Task: estimate the r2SCAN on HSE06 geometries result for the Ca-C pair (Ca(Al)–C(Al)) in α-Al2O3 (R-3c) (charge -3, spin 1/2, about C1 symmetry, nucleus: O with 3 Al at 1.75 to 1.83 Å, 2.4 Å from the atom with the most spin).
Answer: quadrupole coupling eQVzz/h of ¹⁷O 3.35 MHz and net spin on the atom (in its Voronoi cell) 0.064 electrons

Q: What does r2SCAN on HSE06 geometries give for the Y-Si pair (Y(Hf)–Si(Hf)) in monoclinic HfO2 (P2_1/c) (charge 0, spin 1/2, about C1 symmetry, nucleus: O with 3 Hf at 2.12 to 2.16 Å and 1 O at 2.13 Å, with the most spin) (remark: a lower, rearranged state exists)?
A: The quadrupole coupling eQVzz/h of ¹⁷O is -6.64 MHz and the net spin on the atom (in its Voronoi cell) is 0.482 electrons.

Task: estimate the r2SCAN on HSE06 geometries result for Be on Ga's site next to S on O's site in beta-Ga2O3 (C2/m) (charge 0, spin 1/2, on the Ga site with 4 O at a mean 1.84 Å and the O site with 3 Ga at a mean 1.91 Å, about Cs symmetry, nucleus: O with 1 Be at 1.61 Å and 2 Ga at 1.84 to 1.93 Å, 2.81 Å from the atom with the most spin, mean of 2 alike) (remark: this charge is never the stable one).
Answer: quadrupole coupling eQVzz/h of ¹⁷O 4.96 MHz and net spin on the atom (in its Voronoi cell) 0.060 electrons

Task: estimate the r2SCAN on HSE06 geometries result for Co on Zr's site in monoclinic ZrO2 (P21/c) (charge +2, spin 5/2, about C1 symmetry, nucleus: O with 1 Co at 2.08 Å and 3 Zr at 2.11 to 2.23 Å, 2.08 Å from the atom with the most spin) (remark: a lower, rearranged state exists; the ground state is unsure).
Answer: quadrupole coupling eQVzz/h of ¹⁷O -2.22 MHz and net spin on the atom (in its Voronoi cell) 0.110 electrons

Task: estimate the r2SCAN on HSE06 geometries result for the Ti-Na pair (Ti(Mg)–Na(Mg)) in MgO (charge 0, spin 1/2, about Cs symmetry, nucleus: O with 4 Mg at 2.02 to 2.15 Å, 1 Ti at 2.05 Å and 1 Na at 2.23 Å, 2.05 Å from the atom with the most spin).
Answer: quadrupole coupling eQVzz/h of ¹⁷O -1.18 MHz and net spin on the atom (in its Voronoi cell) 0.026 electrons